Computed values

Lu<sub>3</sub>SnB [Pm-3m] / r2SCAN meta-GGA / net spin moment 0.00 μB per atom
Ba<sub>2</sub>FeSbO<sub>6</sub> [P3m1] / r2SCAN meta-GGA / net spin moment 0.00 μB per atom
AgCdMo<sub>2</sub>F<sub>16</sub> [P-1] / r²SCAN+U / net spin moment 0.00 μB per atom
PrPd3Te4 [Pm-3n] / r2SCAN meta-GGA (remark: 4f moments left out) / net spin moment 0.00 μB per atom
AuGaBr<sub>4</sub> [C222<sub>1</sub>] / r2SCAN meta-GGA / net spin moment 0.00 μB per atom
CdCoTe<sub>2</sub> [Pmc2<sub>1</sub>] / r²SCAN+rVV10 / net spin moment 0.00 μB per atom
Hg<sub>2</sub>SiO<sub>4</sub> [Fddd] / HSE06 hybrid DFT / net spin moment 0.00 μB per atom
Li<sub>3</sub>Cu<sub>3</sub>Mn<sub>2</sub>O<sub>10</sub> [C2/m] / r²SCAN+U / net spin moment 0.00 μB per atom
CuZnBeSe<sub>3</sub> [C222<sub>1</sub>] / DFT (PBE) / net spin moment 0.00 μB per atom
Sr<sub>2</sub>Bi<sub>2</sub>O<sub>3</sub>Se<sub>2</sub> [C2] / r2SCAN meta-GGA / net spin moment 0.00 μB per atom
Sr<sub>2</sub>Sm<sub>2</sub>Zr<sub>3</sub>F<sub>22</sub> [C2/m] / PBE0 (remark: 4f moments left out) / net spin moment 0.00 μB per atom
Bi2O2Se [I4/mmm] / HSE06+D3 / net spin moment 0.00 μB per atom
CsKRuO<sub>4</sub> [P-3m1] / r2SCAN meta-GGA / net spin moment 0.00 μB per atom
Li<sub>5</sub>YO<sub>4</sub> [Pmmn] / r2SCAN meta-GGA / net spin moment 0.00 μB per atom
Li<sub>5</sub>Mn<sub>4</sub>O<sub>10</sub> [P1] / r²SCAN+U / net spin moment 0.00 μB per atom
Ca<sub>2</sub>AlNbO<sub>6</sub> [P2<sub>1</sub>/c] / r2SCAN meta-GGA / net spin moment 0.00 μB per atom